First-principles data

r2SCAN predicts that an O atom (bonded to 2 In and 2 Zn at 1.97 to 2.21 Å) in amorphous multicomponent oxide with In, Ga and Zn cations in a mole ratio of 3:2:1 (pristine structure from quench run 3) (remark: such values missed their lab check; a learned potential made the glass) has a quadrupole coupling C_Q of ¹⁷O of 2.96 MHz and a field-gradient asymmetry η of 0.89.
HSE06 on r2SCAN geometries gives an O atom (bonded to 3 In at 2.02 to 2.14 Å) in amorphous In-Ga oxide (In:Ga = 3:1) (defect-free, quenched sample 5) (remark: such values missed their lab check; a learned potential made the glass) a quadrupole coupling C_Q of ¹⁷O of 4.89 MHz.
r2SCAN gives an O atom (bonded to 1 Ga and 2 Zn; 3.81 Å from the defect) at interstitial H (charge -1; as H on metal; nearest metals Zn at 1.6 Å, Zn at 1.8 Å, Zn at 3.1 Å, Zn at 3.2 Å and Ga at 3.3 Å) in amorphous Ga-Zn-O with Ga:Zn = 1:5 (remark: such values missed their lab check; a learned potential made the glass; usually not the lowest form at this charge) a quadrupole coupling C_Q of ¹⁷O of 4.86 MHz and a field-gradient asymmetry η of 0.59.
r2SCAN predicts that an O atom (bonded to 1 In and 3 Zn at 1.96 to 2.12 Å) in amorphous multicomponent oxide with In, Ga and Zn cations in a mole ratio of 5:1:6 (pristine structure from quench run 5) (remark: such values missed their lab check; a learned potential made the glass) has a quadrupole coupling C_Q of ¹⁷O of 2.11 MHz and a field-gradient asymmetry η of 0.09.
HSE06 on r2SCAN geometries predicts that an O atom (bonded to 1 In and 2 Ga; 2.42 Å from the defect) at an O vacancy (charge 0; the missing O was bonded to 2 In and 1 Ga; nearest metals Ga at 1.5 Å, In at 1.7 Å, In at 2.5 Å, Ga at 2.8 Å and Zn at 3.1 Å) in amorphous multicomponent oxide with In, Ga and Zn cations in a mole ratio of 2:3:1 (remark: such values missed their lab check; a learned potential made the glass) has a quadrupole coupling C_Q of ¹⁷O of 5.98 MHz.
LAK on r2SCAN geometries gives an O atom (bonded to 1 In and 2 Ga; 3.72 Å from the defect) at interstitial H (charge +1; as a hydroxyl; nearest metals Ga at 2.4 Å, Ga at 2.4 Å, In at 2.8 Å, In at 2.9 Å and Ga at 3.0 Å) in amorphous In-Ga-O with In:Ga = 1:1 (remark: such values missed their lab check; a learned potential made the glass; includes a lasting rearrangement of the glass) a quadrupole coupling C_Q of ¹⁷O of 5.32 MHz.
r2SCAN predicts that an O atom (bonded to 3 In; 2.59 Å from the defect) at an O vacancy with one H 4.1 Å away (charge -1; as H on metal; the missing O was bonded to 1 In and 2 Ga; the metals nearest to the vacant site are In at 1.6 Å, In at 1.6 Å, In at 2.9 Å, In at 3.2 Å and Ga at 3.5 Å) in amorphous In-Ga-O with In:Ga = 2:1 (remark: such values missed their lab check; a learned potential made the glass; metals trap two of the electrons, and in HSE06 such forms are almost never as stable as charge +1) has a quadrupole coupling C_Q of ¹⁷O of 6.17 MHz and a field-gradient asymmetry η of 0.08.
r2SCAN predicts that an O atom (bonded to 2 Ga and 2 Zn; 3.11 Å from the defect) at interstitial H (charge -1; as a hydroxyl; nearest metals Ga at 2.4 Å, Ga at 2.6 Å, Zn at 2.7 Å, Ga at 2.8 Å and In at 3.0 Å) in amorphous multicomponent oxide with In, Ga and Zn cations in a mole ratio of 1:4:1 (remark: such values missed their lab check; a learned potential made the glass; it may ionize in a larger cell; metals trap two of the electrons, and in HSE06 such forms are almost never as stable as charge +1) has a quadrupole coupling C_Q of ¹⁷O of -3.85 MHz and a field-gradient asymmetry η of 0.33.
r2SCAN gives an O atom (bonded to 1 In and 3 Zn; 2.82 Å from the defect) at two interstitial H from a split H2 (charge 0; as one H on metal and a hydroxyl; the metals nearest to either H are Zn at 1.7 Å, Zn at 1.7 Å, Zn at 2.3 Å, Zn at 2.4 Å and Zn at 2.6 Å) in amorphous In-Zn-O with In:Zn = 1:5 (remark: such values missed their lab check; a learned potential made the glass) a quadrupole coupling C_Q of ¹⁷O of 1.50 MHz and a field-gradient asymmetry η of 0.61.
HSE06 on r2SCAN geometries gives an O atom (bonded to 2 In, 1 Ga and 1 Zn at 1.86 to 2.22 Å) in amorphous multicomponent oxide with In, Ga and Zn cations in a mole ratio of 3:1:1 (pristine structure from quench run 6) (remark: such values missed their lab check; a learned potential made the glass) a quadrupole coupling C_Q of ¹⁷O of -2.03 MHz.
LAK on r2SCAN geometries gives an O atom (bonded to 3 In; to 4 In without the defect; 3.32 Å from the defect) at an O vacancy holding two H (charge 0; as two H on metals; the missing O was bonded to 1 In, 2 Ga and 1 Zn; nearest metals Ga at 1.7 Å, Zn at 1.8 Å, In at 2.2 Å, Ga at 3.1 Å and In at 3.7 Å) in amorphous multicomponent oxide with In, Ga and Zn cations in a mole ratio of 2:1:1 (remark: such values missed their lab check; a learned potential made the glass) a quadrupole coupling C_Q of ¹⁷O of 2.77 MHz.
HSE06 on r2SCAN geometries predicts that an O atom (bonded to 2 In and 2 Zn; 2.80 Å from the defect) at an O vacancy (charge 0; the missing O was bonded to 3 In and 1 Zn; nearest metals In at 1.6 Å, In at 2.1 Å, In at 2.4 Å, Zn at 2.7 Å and In at 3.7 Å) in amorphous In-Zn-O with In:Zn = 2:1 (remark: such values missed their lab check; a learned potential made the glass; it may ionize in a larger cell) has a quadrupole coupling C_Q of ¹⁷O of 2.55 MHz.
r2SCAN predicts that an O atom (bonded to 3 Ga; 3.26 Å from the defect) at interstitial H (charge +1; as a hydroxyl; nearest metals Zn at 2.3 Å, Ga at 2.4 Å, Zn at 2.8 Å, Ga at 3.0 Å and Ga at 3.1 Å) in amorphous Ga-Zn oxide (Ga:Zn = 2:1) (remark: such values missed their lab check; a learned potential made the glass) has a quadrupole coupling C_Q of ¹⁷O of 5.62 MHz and a field-gradient asymmetry η of 0.28.
HSE06 on r2SCAN geometries gives an O atom (bonded to 3 Zn; 3.26 Å from the defect) at interstitial H (charge +1; as a hydroxyl; nearest metals Zn at 2.3 Å, Zn at 2.4 Å, Ga at 2.6 Å, Zn at 2.7 Å and Zn at 3.1 Å) in amorphous Ga-Zn-O with Ga:Zn = 1:2 (remark: such values missed their lab check; a learned potential made the glass; includes a lasting rearrangement of the glass) a quadrupole coupling C_Q of ¹⁷O of 5.14 MHz.
r2SCAN gives an O atom (neighbours Zn at 2.02 Å (which has 5 O), In at 2.17 Å (5 O), In at 2.18 Å (5 O), Zn at 2.29 Å (4 O); 2.66 Å from the defect) at an O vacancy (charge 0; the missing O was bonded to 2 In and 2 Zn; nearest metals In at 1.7 Å, In at 2.0 Å, Zn at 2.1 Å, Zn at 2.5 Å and In at 3.6 Å) in amorphous In-Zn oxide (In:Zn = 1:1) (remark: such values missed their lab check; a learned potential made the glass) a quadrupole coupling C_Q of ¹⁷O of -2.32 MHz and a field-gradient asymmetry η of 0.35.
r2SCAN gives an O atom (bonded to 2 Ga and 1 Zn at 1.85 to 1.99 Å) in amorphous Ga-Zn-O with Ga:Zn = 1:1 (pristine structure from quench run 6) (remark: such values missed their lab check; a learned potential made the glass) a quadrupole coupling C_Q of ¹⁷O of 4.74 MHz and a field-gradient asymmetry η of 0.34.
HSE06 on r2SCAN geometries predicts that an O atom (bonded to 3 In at 2.06 to 2.08 Å) in amorphous In-Zn-O with In:Zn = 5:1 (pristine structure from quench run 6) (remark: such values missed their lab check; a learned potential made the glass) has a quadrupole coupling C_Q of ¹⁷O of 2.62 MHz.
LAK on r2SCAN geometries predicts that an O atom (bonded to 3 Zn; to 1 In and 3 Zn without the defect; 3.32 Å from the defect) at interstitial H (charge -1; as H on metal; nearest metals Zn at 1.6 Å, In at 1.9 Å, Zn at 2.1 Å, Zn at 2.6 Å and Zn at 3.2 Å) in amorphous In-Zn-O with In:Zn = 1:2 (remark: such values missed their lab check; a learned potential made the glass; usually not the lowest form at this charge) has a quadrupole coupling C_Q of ¹⁷O of -3.07 MHz.
r2SCAN gives an O atom (bonded to 2 In and 1 Ga; 3.32 Å from the defect) at an O vacancy holding one H (charge +1; as H on metal; the missing O was bonded to 1 In and 3 Zn; nearest metals Zn at 1.9 Å, Zn at 2.3 Å, Zn at 2.5 Å, In at 2.8 Å and Zn at 3.8 Å) in amorphous In-Ga-Zn oxide (In:Ga:Zn = 2:1:2) (remark: such values missed their lab check; a learned potential made the glass) a quadrupole coupling C_Q of ¹⁷O of 4.47 MHz and a field-gradient asymmetry η of 0.80.
HSE06 on r2SCAN geometries predicts that an O atom (bonded to 2 In and 1 Ga at 1.81 to 2.20 Å) in amorphous InGaZnO₄ cooled from the melt at 3 K/ps (pristine structure from quench run 6) (remark: such values missed their lab check; a learned potential made the glass) has a quadrupole coupling C_Q of ¹⁷O of 5.74 MHz.
r2SCAN predicts that an O atom (bonded to 1 In, 1 Ga and 2 Zn at 1.85 to 2.26 Å) in amorphous multicomponent oxide with In, Ga and Zn cations in a mole ratio of 2:1:3 (pristine structure from quench run 6) (remark: such values missed their lab check; a learned potential made the glass; the sign means little, as η is near 1) has a quadrupole coupling C_Q of ¹⁷O of 2.06 MHz and a field-gradient asymmetry η of 0.98.
LAK on r2SCAN geometries predicts that an O atom (bonded to 1 In and 2 Ga; 3.86 Å from the defect) at interstitial H (charge -1; as H on metal; nearest metals In at 1.7 Å, Ga at 2.5 Å, Ga at 3.1 Å, Ga at 3.1 Å and In at 3.2 Å) in amorphous multicomponent oxide with In, Ga and Zn cations in a mole ratio of 1:2:1 (remark: such values missed their lab check; a learned potential made the glass; usually not the lowest form at this charge) has a quadrupole coupling C_Q of ¹⁷O of 5.44 MHz.
HSE06 on r2SCAN geometries gives an O atom (bonded to 1 In and 2 Ga at 1.82 to 2.10 Å) in amorphous In-Ga-O with In:Ga = 1:2 (pristine structure from quench run 7) (remark: such values missed their lab check; a learned potential made the glass) a quadrupole coupling C_Q of ¹⁷O of 7.23 MHz.
r2SCAN predicts that an O atom (bonded to 1 Ga and 3 Zn at 1.83 to 2.39 Å) in amorphous multicomponent oxide with In, Ga and Zn cations in a mole ratio of 1:1:4 (pristine structure from quench run 5) (remark: such values missed their lab check; a learned potential made the glass; the sign means little, as η is near 1) has a quadrupole coupling C_Q of ¹⁷O of -3.57 MHz and a field-gradient asymmetry η of 0.90.
LAK on r2SCAN geometries predicts that an O atom (bonded to 3 Ga; 3.06 Å from the defect) at an O vacancy holding one H (charge +1; as H on metal; the missing O was bonded to 3 Ga; nearest metals Ga at 1.9 Å, Ga at 2.1 Å, Ga at 2.4 Å, Ga at 3.4 Å and Ga at 3.6 Å) in amorphous In-Ga-O with In:Ga = 1:5 (remark: such values missed their lab check; a learned potential made the glass; includes a lasting rearrangement of the glass) has a quadrupole coupling C_Q of ¹⁷O of 6.08 MHz.
HSE06 on r2SCAN geometries gives an O atom (bonded to 2 In, 1 Ga and 1 Zn; to 2 In and 1 Ga without the defect; 2.72 Å from the defect) at an O vacancy holding one H (charge -1; as H on metal; the missing O was bonded to 1 In, 1 Ga and 2 Zn; nearest metals Zn at 1.6 Å, Ga at 1.7 Å, Zn at 2.0 Å, In at 2.6 Å and Zn at 3.2 Å) in amorphous multicomponent oxide with In, Ga and Zn cations in a mole ratio of 4:2:3 (remark: such values missed their lab check; a learned potential made the glass; it may ionize in a larger cell; metals trap two of the electrons, and in HSE06 such forms are almost never as stable as charge +1) a quadrupole coupling C_Q of ¹⁷O of -4.01 MHz.
LAK on r2SCAN geometries gives an O atom (bonded to 2 Ga and 1 Zn; 3.38 Å from the defect) at an O vacancy with one H 2.1 Å away (charge -1; as H on metal; the missing O was bonded to 3 Ga; the metals nearest to the vacant site are Ga at 1.5 Å, Ga at 1.7 Å, Ga at 2.5 Å, Ga at 3.5 Å and Zn at 3.5 Å) in amorphous Ga-Zn-O with Ga:Zn = 5:1 (remark: such values missed their lab check; a learned potential made the glass; metals trap two of the electrons) a quadrupole coupling C_Q of ¹⁷O of 5.11 MHz.
HSE06 on r2SCAN geometries gives an O atom (bonded to 4 In at 2.11 to 2.34 Å) in glassy In₂O₃ (pristine structure from quench run 6) (remark: such values missed their lab check; a learned potential made the glass) a quadrupole coupling C_Q of ¹⁷O of 4.72 MHz.
LAK on r2SCAN geometries predicts that an O atom (bonded to 3 In and 1 Ga; 3.11 Å from the defect) at interstitial H (charge -1; as a hydroxyl; nearest metals In at 2.5 Å, In at 2.7 Å, In at 2.8 Å, Ga at 2.8 Å and Ga at 2.9 Å) in amorphous multicomponent oxide with In, Ga and Zn cations in a mole ratio of 10:1:1 (remark: such values missed their lab check; a learned potential made the glass; it may ionize in a larger cell; metals trap two of the electrons, and in HSE06 such forms are almost never as stable as charge +1) has a quadrupole coupling C_Q of ¹⁷O of -1.86 MHz.
LAK on r2SCAN geometries predicts that an O atom (bonded to 4 In; 2.43 Å from the defect) at an O vacancy (charge +2; the missing O was bonded to 2 In and 2 Zn; nearest metals Zn at 2.4 Å, In at 2.6 Å, Zn at 2.6 Å, In at 2.7 Å and In at 3.3 Å) in amorphous In-Ga-Zn oxide (In:Ga:Zn = 5:1:3) (remark: such values missed their lab check; a learned potential made the glass; includes a lasting rearrangement of the glass) has a quadrupole coupling C_Q of ¹⁷O of -2.91 MHz.
r2SCAN gives an O atom (bonded to 2 In and 2 Zn; 3.00 Å from the defect) at an O vacancy holding one H (charge +1; as H on metal; the missing O was bonded to 1 In and 3 Zn; nearest metals Zn at 2.0 Å, Zn at 2.1 Å, In at 2.4 Å, Zn at 2.8 Å and Zn at 3.4 Å) in amorphous In-Zn-O with In:Zn = 1:3 (remark: such values missed their lab check; a learned potential made the glass) a quadrupole coupling C_Q of ¹⁷O of 1.39 MHz and a field-gradient asymmetry η of 0.58.
LAK on r2SCAN geometries gives an O atom (neighbours Zn at 1.98 Å (which has 4 O), Zn at 1.99 Å (4 O), Zn at 2.01 Å (4 O), In at 2.18 Å (3 O); 1.54 Å from the defect) at an O vacancy (charge 0; the missing O was bonded to 1 In, 1 Ga and 2 Zn; nearest metals In at 1.6 Å, Ga at 1.9 Å, Zn at 2.1 Å, Zn at 2.1 Å and Zn at 3.5 Å) in amorphous multicomponent oxide with In, Ga and Zn cations in a mole ratio of 1:3:6 (remark: such values missed their lab check; a learned potential made the glass; the sign means little, as η is near 1) a quadrupole coupling C_Q of ¹⁷O of 1.78 MHz and a field-gradient asymmetry η of 0.87.